[r2SCAN] Ta₃VRu (space group C2/m, #12): tantalum 5d density of states at the Fermi energy per eV per tantalum atom = 0.47, vanadium 3d density of states at the Fermi energy per eV per vanadium atom = 0.80, ruthenium 4d density of states at the Fermi energy per eV per ruthenium atom = 0.21
[r2SCAN] ThCo₅ (space group P6/mmm, #191): thorium 6d density of states at the Fermi energy per eV per thorium atom = 0.41, thorium 5f density of states at the Fermi energy per eV per thorium atom = 0.19, cobalt 3d density of states at the Fermi energy per eV per cobalt atom = 0.89
[r2SCAN] ScPtGa5 (space group P4/mmm): scandium 3d density of states at the Fermi energy per eV per scandium atom = 0.54, platinum 5d density of states at the Fermi energy per eV per platinum atom = 0.18, gallium 4s density of states at the Fermi energy per eV per gallium atom = 0.085, gallium 4p density of states at the Fermi energy per eV per gallium atom = 0.20
[r2SCAN] Pd5Pt (space group Cmmm): palladium 4d density of states at the Fermi energy per eV per palladium atom = 1.34, platinum 5d density of states at the Fermi energy per eV per platinum atom = 1.47
[r2SCAN] CaPdZn (space group Pnma, #62): calcium 3d density of states at the Fermi energy per eV per calcium atom = 0.31, palladium 4d density of states at the Fermi energy per eV per palladium atom = 0.11, zinc 3d density of states at the Fermi energy per eV per zinc atom = 0.005
[r2SCAN] La₃Ga₄Al₄ (space group Immm, #71): lanthanum 5d density of states at the Fermi energy per eV per lanthanum atom = 0.60, lanthanum 4f density of states at the Fermi energy per eV per lanthanum atom = 0.054, gallium 4s density of states at the Fermi energy per eV per gallium atom = 0.013, gallium 4p density of states at the Fermi energy per eV per gallium atom = 0.16, aluminum 3p density of states at the Fermi energy per eV per aluminum atom = 0.14
[r2SCAN] CaY₂Zn₄Si₄ (space group Immm, #71): calcium 3d density of states at the Fermi energy per eV per calcium atom = 0.29, yttrium 4d density of states at the Fermi energy per eV per yttrium atom = 0.81, zinc 3d density of states at the Fermi energy per eV per zinc atom = 0.015, silicon 3p density of states at the Fermi energy per eV per silicon atom = 0.21
[r2SCAN] Sr₂Pt₄In₃Ge (space group P4̄m2, #115): strontium 4d density of states at the Fermi energy per eV per strontium atom = 0.35, platinum 5d density of states at the Fermi energy per eV per platinum atom = 0.26, indium 5s density of states at the Fermi energy per eV per indium atom = 0.089, indium 5p density of states at the Fermi energy per eV per indium atom = 0.39, germanium 4s density of states at the Fermi energy per eV per germanium atom = 0.033, germanium 4p density of states at the Fermi energy per eV per germanium atom = 0.55